Calculations on calcium magnesium silicide (Pnma, No. 62) with DFT (r2SCAN) yield a ρ_calc of 2.24 g/cm^3, a formation energy with respect to competing phases of -80 meV/atom and an E_coh per atom of 3.32 eV atom⁻¹.

With DFT (PBE), we obtain for Ti₃NbSb₂ (Immm, No. 71) a ρ_calc of 6.90 g/cm^3, a formation energy with respect to competing phases of -7 meV/atom, an E_coh per atom of 5.15 eV atom⁻¹ and a total DOS at the Fermi energy of 0.69 per eV per atom.

With DFT (PBEsol), we obtain for LaCuSnS3 (P21/m) a ρ_calc of 5.38 g/cm^3 and a total DOS at the Fermi energy of 0.01 per eV per atom.

With DFT (PBE), we obtain for LaCr₃O₆ (R3, No. 146) a ρ_calc of 5.83 g/cm^3, a formation energy with respect to competing phases of 104 meV/atom and an E_coh per atom of 5.80 eV atom⁻¹.

Calculations on CeCo₃Al₆ (Cmcm, No. 63) with DFT (r2SCAN) yield a ρ_calc of 5.19 g/cm^3, a formation energy with respect to competing phases of 47 meV/atom, an E_coh per atom of 4.43 eV atom⁻¹ and a total DOS at the Fermi energy of 0.41 per eV per atom.

Calculations on Ca₂ScIrO₆ (C2/m, No. 12) with DFT (r2SCAN) yield a ρ_calc of 5.73 g/cm^3, a formation energy with respect to competing phases of 21 meV/atom, an E_coh per atom of 5.85 eV atom⁻¹ and a total DOS at the Fermi energy of 0.28 per eV per atom.

With DFT (PBE), we obtain for Be₂(HPO₃)(H₂PO₂)₂ (Cm, No. 8) a ρ_calc of 1.05 g/cm^3, a formation energy with respect to competing phases of 60 meV/atom and an E_coh per atom of 4.53 eV atom⁻¹.

With r²SCAN+U, we obtain for ZnMn₂(BO₃)₂ (P2₁2₁2, No. 18) a ρ_calc of 4.37 g/cm^3.

With DFT (PBE), we obtain for LaMnC (P4₂/mmc, No. 131) a ρ_calc of 6.10 g/cm^3, a formation energy with respect to competing phases of 145 meV/atom, an E_coh per atom of 5.35 eV atom⁻¹ and a total DOS at the Fermi energy of 0.49 per eV per atom.

With r²SCAN+rVV10, we obtain for Cs₃P₁₁ (R32, No. 155) a ρ_calc of 2.51 g/cm^3, a formation energy with respect to competing phases of 56 meV/atom and an E_coh per atom of 3.31 eV atom⁻¹.

With r²SCAN+U, we obtain for manganese(IV) fluoride (P-42₁m, No. 113) a ρ_calc of 3.70 g/cm^3 and a formation energy with respect to competing phases of 16 meV/atom.

With r²SCAN+rVV10, we obtain for Ti₅Sn₂Se₁₂ (C2/m, No. 12) a ρ_calc of 5.02 g/cm^3, a formation energy with respect to competing phases of 39 meV/atom and an E_coh per atom of 4.46 eV atom⁻¹.

With DFT (PBEsol), we obtain for LiVAs (P4/nmm, No. 129) a ρ_calc of 4.88 g/cm^3 and a total DOS at the Fermi energy of 0.52 per eV per atom.

With DFT (PBE), we obtain for Li₃Si (Fm-3m, No. 225) a ρ_calc of 1.40 g/cm^3, an E_coh per atom of 2.56 eV atom⁻¹ and a total DOS at the Fermi energy of 0.34 per eV per atom.

With r²SCAN+rVV10, we obtain for ZnCrS₂ (I2₁2₁2₁, No. 24) a ρ_calc of 3.80 g/cm^3, a formation energy with respect to competing phases of 182 meV/atom, an E_coh per atom of 3.67 eV atom⁻¹ and a total DOS at the Fermi energy of 0.12 per eV per atom.

With DFT (r2SCAN), we obtain for Mg₃CrN₄ (Pnma, No. 62) a ρ_calc of 3.10 g/cm^3, a formation energy with respect to competing phases of 30 meV/atom and an E_coh per atom of 4.32 eV atom⁻¹.

With DFT (r2SCAN), we obtain for ScNiGa (P63/mmc) a ρ_calc of 6.18 g/cm^3, a formation energy with respect to competing phases of 25 meV/atom, an E_coh per atom of 4.49 eV atom⁻¹ and a total DOS at the Fermi energy of 0.48 per eV per atom.

Calculations on Ba₂YOsO₆ (Fm-3m, No. 225) with DFT (PBE) yield a ρ_calc of 7.23 g/cm^3, a formation energy with respect to competing phases of -49 meV/atom and an E_coh per atom of 6.00 eV atom⁻¹.

With DFT (r2SCAN), we obtain for Mn₁₁Fe₂Al₂Si₃ (I-4m2, No. 119) a ρ_calc of 6.41 g/cm^3, an E_coh per atom of 3.89 eV atom⁻¹ and a total DOS at the Fermi energy of 0.40 per eV per atom.

Calculations on thallium monosulfide (P-62m, No. 189) with r²SCAN+rVV10 yield a ρ_calc of 6.81 g/cm^3 and an E_coh per atom of 2.99 eV atom⁻¹. When TlS (tetragonal, I4/mcm) is measured, the density is 7.61 g/cm³.

Calculations on Tm₃Au₄ (R-3, No. 148) with DFT (PBE) yield a ρ_calc of 14.08 g/cm^3, a formation energy with respect to competing phases of 14 meV/atom and a total DOS at the Fermi energy of 0.49 per eV per atom.

Calculations on LiSmS₂ (R-3m, No. 166) with vdW-DF-cx yield a ρ_calc of 4.37 g/cm^3 and a formation energy with respect to competing phases of 43 meV/atom.

With r²SCAN+U, we obtain for libethenite-type cobalt hydroxide phosphate a ρ_calc of 3.77 g/cm^3 and a formation energy with respect to competing phases of -21 meV/atom.

Calculations on FeCl2 (P63/mmc) with r²SCAN+rVV10 yield a ρ_calc of 3.54 g/cm^3, a formation energy with respect to competing phases of 102 meV/atom and an E_coh per atom of 3.56 eV atom⁻¹. In experiments on FeCl2 (CdCl2 type, R-3m), the density is 3.16 g/cm³ (artificial material). In experiments on FeCl2 (R-3m), the cohesive energy is 3.47 eV per atom (heats of formation).

With r²SCAN+rVV10, we obtain for Rb₂SrBr₂Cl₂ (I2₁2₁2₁, No. 24) (spin polarisation off) a ρ_calc of 3.70 g/cm^3 and an E_coh per atom of 3.66 eV atom⁻¹.

Calculations on YThW2N6 (R32) with DFT (r2SCAN) yield a ρ_calc of 10.52 g/cm^3, an E_coh per atom of 6.71 eV atom⁻¹ and a total DOS at the Fermi energy of 0.15 per eV per atom.

With DFT (r2SCAN), we obtain for La₄C (Pm-3m, No. 221) a ρ_calc of 6.06 g/cm^3, a formation energy with respect to competing phases of 174 meV/atom, an E_coh per atom of 4.63 eV atom⁻¹ and a total DOS at the Fermi energy of 1.10 per eV per atom.

With r²SCAN+U, we obtain for KMoF₆ (P4₂/mcm, No. 132) a ρ_calc of 3.14 g/cm^3 and a formation energy with respect to competing phases of -32 meV/atom.

With r²SCAN+U, we obtain for CrOCl2 (Immm) a ρ_calc of 3.08 g/cm^3 and a total DOS at the Fermi energy of 0.149 per eV per atom.

With DFT (PBE), we obtain for aluminum oxide chloride (F-43m, No. 216) a ρ_calc of 2.71 g/cm^3, a formation energy with respect to competing phases of 306 meV/atom and an E_coh per atom of 4.72 eV atom⁻¹. When AlOCl (Pmmn) is measured, the density is 2.6 g/cm³ (powder, X-ray density, X-ray diffraction).

With DFT (r2SCAN), we obtain for Ag₂RuTaO₆ (C2/c, No. 15) a ρ_calc of 7.33 g/cm^3, a formation energy with respect to competing phases of 33 meV/atom and an E_coh per atom of 5.19 eV atom⁻¹.

Calculations on scheelite-type barium molybdate(VI) (I4₁/a, No. 88) with DFT (r2SCAN) yield a ρ_calc of 4.91 g/cm^3, a formation energy with respect to competing phases of -116 meV/atom and an E_coh per atom of 5.93 eV atom⁻¹. Experimentally, it has a density of 4.975 g/cm³ (scheelite).